First-principles data

## Ga3BN2P2 [P3m1], (11-20) surface, 8.3 Å film
DFT (PBEsol) results
surface formation energy: 0.52 J m-2

## Ta₆Ru₅Rh(100) [C2/m], 12.5 Å thin film
DFT (r2SCAN) results
surface formation energy: 3.04 J m-2

## Ba₂AuSe(010) [Pmmn], 13.1 Å thin film
HSEsol results
remark: doubtful: it includes the strain energy of another functional's geometry
surface formation energy: 0.36 J m-2

## lead(IV) oxide (PbO₂) [Pnma], (001) face, 5.6 Å thin film
DFT-LDA results
remark: doubtful: it includes the strain energy of another functional's geometry
surface formation energy: 1.73 J m-2

## TiNbVIr(110) [F4̄3m], 8.7 Å thin film
DFT (PBEsol) results
surface formation energy: 2.69 J m-2

## Ba₂MgSeO₆(110) [Fm3̄m], 11.2 Å thin film
SevenNet-l3i5 (machine-learned potential) results
surface formation energy: 0.97 J m-2

## W4Mo3 [C2/m], (001) surface, 5.2 Å film
MACE-MPA-0 (machine-learned potential) results
surface formation energy: 3.72 J m-2

## Ni₂GaP(010) [P2₁/c], 8.4 Å thin film
DFT-LDA results
remark: doubtful: it includes the strain energy of another functional's geometry
surface formation energy: 1.71 J m-2

## Ga₄BP₅(112̄0) [R3m], 5.6 Å thin film
hybrid DFT (HSE06) results
surface formation energy: 0.73 J m-2

## TiMoSi [Pnma], (001) surface, 12.0 Å film
DFT (r2SCAN) results
surface formation energy: 2.55 J m-2

## Ni3Sn-type Ni₃In(101̄0), 9.1 Å thin film
BEEF-vdW results
remark: doubtful: it includes the strain energy of another functional's geometry
surface formation energy: 1.23 J m-2

## TaIr₃(0001) [R3̄m], 17.8 Å thin film
SevenNet-0 (machine-learned potential) results
surface formation energy: 1.86 J m-2

## HfRhPtIn(100) [I4̄m2], 4.2 Å thin film
MACE-MPA-0 (machine-learned potential) results
surface formation energy: 1.35 J m-2

## FePd3Cu [Cmcm], (001) surface, 3.9 Å film
DFT (PBEsol) results
surface formation energy: 1.99 J m-2

## SrZn(001) [Pnma], 6.2 Å thin film
hybrid DFT (HSE06) results
remark: doubtful: it includes the strain energy of another functional's geometry
surface formation energy: 0.51 J m-2

## BaTiH₄(112̄0) [R3̄m], 5.2 Å thin film
BLYP results
remark: doubtful: it includes the strain energy of another functional's geometry
surface formation energy: -0.16 J m-2